formula	case	theory	remark	relaxed d_min(vac–N) [angstrom]	relaxed d_min(vac–Al) [angstrom]
wurtzite AlN(0001) thin-film capacitor with its top and bottom Al(111) electrodes shorted together	8 cation planes thick, fcc Al strained to fit the film, abrupt single-domain model, polarized from bottom to top, with one N vacancy in the layer of cation plane 2 from the bottom, one per 58 Å², neutral cell	r2SCAN+rVV10	not checked against measurements; an electrode reconstructed	2.93	1.88